Compound; Symmetry; Case; Theory; Substitution energy [eV]
In2Al5P3As4; R3m; Si substituting for P (next to 4 Al), 1 in 9; r²SCAN; 2.64